1. Tl2At3 (I41/amd): r²SCAN (remark: without LO-TO splitting) maximum zone-center phonon frequency (no LO-TO splitting) 95 cm-1
2. KZnSb (P4/nmm): PET-OMAD-S (machine-learned potential) B0 24 GPa
3. MgHfIrGa (F-43m): r²SCAN atomic volume 16 Å3/atom
4. KNaPb2Br6 (R3), +0.8% uniaxial strain along [1-100]: r²SCAN (remark: without LO-TO splitting) maximum zone-center phonon frequency (no LO-TO splitting) 145 cm-1
5. Rh3PtGa2 (P2/m), +2% biaxial strain in the (001) plane: r²SCAN lowest zone-center optical phonon frequency (negative if imaginary) 63.84 cm-1
6. NbAg4 (I4/m), -3% biaxial strain in the (001) plane: BEEF-vdW atomic volume 18 Å3/atom
7. V2TeSe3 (P-3m1): rVV10 B0 37 GPa
8. LuWN3 (R3c): PBEsol atomic volume 12 Å3/atom